Simulation summary

orthorhombic Ti$_{2}$BaO$_{3}$F$_{4}$ in Fmm2 by r2SCANh → static dielectric constant 36.4